r2SCAN meta-GGA predicts that Al1 Fe4 Ga1 La4 (C2) has a net moment of 0.75 μB/atom.
r2SCAN meta-GGA gives Fe7 Hf2 (C2/m) (under +2.25% shear between [100] and [010]) a net moment of 1.73 μB/atom.
DFT-LDA gives ScBi3Ru2O9 (C2/m) (at 20 GPa) a net moment of 0.00 μB/atom.
BEEF-vdW predicts that Sr2CoB2O6 (C2/m) (+3% biaxial strain in the (001) plane, other dimensions held) has a net moment of 0.27 μB/atom.
DFT (PBEsol) gives Al4 Ni5 Ru1 (P3m1) (lattice parameters set to RuCo4Ni5 values) a net moment of 0.17 μB/atom.
v2-sregTM gives Fe1 O6 Sr2 Ta1 (P4/mmm) (biaxially strained by +1% in the (001) plane) a net moment of 0.43 μB/atom.
PBE0 gives alpha-MnMoO4-type CrVO4 a net moment of 0.50 μB/atom.
DFT-LDA gives Se8 V1 W3 (P-6m2) a net moment of 0.06 μB/atom.
OFR2 predicts that Co3Al2 (P4/mmm) (+0.5% biaxial strain in the (001) plane) has a net moment of 0.44 μB/atom.
r2SCAN meta-GGA gives Ga2 Gd1 La1 Ni4 (P-6m2) (at 4 gigapascals) a net moment of 0.90 μB/atom.
optB88-vdW gives O1 Pb1 Ti3 (Pm-3m) a net moment of 0.46 μB/atom.
HSE06 hybrid DFT gives stannite Cu2MnGeSe4 a net moment of 0.62 μB/atom.
AM05 predicts that B4 Fe1 Ni7 (Cmm2) has a net moment of 0.15 μB/atom.
MS0 predicts that Mn3 Se2 Sn2 (R-3m) (AFM, alternating (0001) planes) has a net moment of 0.00 μB/atom.
mBEEF gives S8 Ta2 V1 W1 (P3m1) (remark: doubtful) a net moment of 0.08 μB/atom.
r2SCAN meta-GGA gives Al1 Fe6 Ge1 (P4/mmm) a net moment of 1.85 μB/atom.